Computed values

Sb substituting for Si at the coincidence interface of tetragonal MoSi2(110) with O-terminated α-quartz SiO2(0001), most stable site, one solute atom per 1.59 nm², matched at 9:7 surface cells, rotated by 19°, SiO2 strained by 4.4% and 4% by DFT (r2SCAN) (remark: an idealized interface, with no sites tried inside the SiO2; the partner has distorted) -> shortest Sb-Mo distance from the solute 2.68 Å, shortest Sb-Si distance from the solute 2.71 Å, shortest Sb-O distance from the solute 3.18 Å, Bader charge of the Sb solute -0.22 e, Voronoi volume of the Sb solute 22.2 Å³